DFT results

Within r2SCAN, Mg-site Ir (Ir_Mg) in MgZn₃Se₄ [P4̄3m] (an ordered alloy) is found to have a distance from the Ir atom to its nearest neighbour, Se (charge 0) of 2.49 Å, a displacement of the Ir atom from the lattice site (charge 0) of 0.00 Å, a distance from the Ir atom to its nearest neighbour, Se (charge -1) of 2.44 Å and a displacement of the Ir atom from the lattice site (charge -1) of 0.33 Å.